NaCrTe2 in P-3m1, no. 164 | r2SCAN | volumetric mass density 5.20 g/cm3 | formation energy ΔE_cp relative to the most competing phases -48 meV per atom | E_coh 3.04 eV per atom
CdAu2SnTe2Se2 in C2 | HSE06 with spin-orbit coupling where it matters, averaged at 300 K, over all directions | avg. m_h* at the HSE06 level 0.69 m₀
Nb2AlC MAX phase in P6_3/mmc, no. 194 | r2SCAN | bulk modulus B 185 GPa [observed: bulk modulus = 209 GPa (MAX phase)]
SrMg5P4 in P-3m1 | the study of doping limits (r2SCAN, against HSE06's band edges) | n-type pinning energy below the CBM -0.12 eV | E_F − E_V at the p-type doping limit -0.05 eV